DFT results

With MACE-MPA-0 (machine-learned potential), we obtain for HfZrTi4N6 (space group C2) a formation energy per atom of -1.74 eV atom⁻¹.
With PET-OMat-S+D3(BJ) (machine-learned potential), we obtain for a 2D slab of BiSb3Se3Te3 (space group Cm) (layer count 1) a formation energy per atom of -0.18 eV atom⁻¹.
With r²SCAN, we obtain for TiCrTa2O8 (space group Imm2) a formation energy per atom of -3.00 eV atom⁻¹.
With LDA, we obtain for Co2Sb (space group P4/nmm) (remark: doubtful: it includes the strain energy of another functional's geometry) a formation energy per atom of 0.09 eV atom⁻¹.
With PBEsol, we obtain for Pb2ZrRuO6 (space group I4/m) a formation energy per atom of -1.82 eV atom⁻¹.
Calculations on a 2D slab of Zn2GeP2Cl2 (space group C2) (layer count 1) with revPBE+D3(BJ) yield a formation energy per atom of -0.14 eV atom⁻¹.
With r²SCAN, we obtain for geikielite (MgTiO3) (space group R-3) a formation energy per atom of -3.24 eV atom⁻¹. When it is measured, the formation enthalpy is -1576.2 kJ/mol.
With PBE, we obtain for Cd5HgS3Te3 (space group Pm) a formation energy per atom of -0.44 eV atom⁻¹.